Simulation summary

## HgPuSnCl6 in P312, #149
r2SCAN+rVV10 results
CBM effective mass: 3.00 m0

## CaCuW2O8 in P-1, #2
DFT (r2SCAN) results
CBM effective mass: 6.30 m0

## La(SO4)Br in C2/m, #12
DFT (r2SCAN) results
CBM effective mass: 25.00 m0

## CsS2AtO8 in C2/m, #12
DFT (r2SCAN) results
CBM effective mass: 0.95 m0

## CaVAsO6 in P-31c, #163
DFT (r2SCAN) results
CBM effective mass: 1.40 m0

## perovskite barium hafnium sulfide
DFT (r2SCAN) results
CBM effective mass: 0.58 m0

## GdInBr6 in C2, #5
r2SCAN+rVV10 results
CBM effective mass: 1.10 m0

## RbH2PO3Se in Cm, #8
DFT (r2SCAN) results
CBM effective mass: 0.44 m0

## BaLa2In2S7 in Pbam, #55
DFT (r2SCAN) results
CBM effective mass: 0.28 m0

## Cu2In2SeS3 in C2, #5
DFT (r2SCAN) results
CBM effective mass: 0.09 m0

## CaCr2Se4 in P2/m
DFT (r2SCAN) results
CBM effective mass: 0.62 m0

## Zn3InAlO6 in R3m
DFT (r2SCAN) results
CBM effective mass: 0.29 m0

## K6HBr5 in C2/m, #12
r2SCAN+rVV10 results
CBM effective mass: 1.10 m0

## C11H10BrN3O in P-1, #2
r2SCAN+rVV10 results
CBM effective mass: 6.80 m0

## InPS4 in P-42c
r2SCAN+rVV10 results
CBM effective mass: 0.90 m0

## MgCr3O9 in Cc, #9
r2SCAN+U results
CBM effective mass: 8.70 m0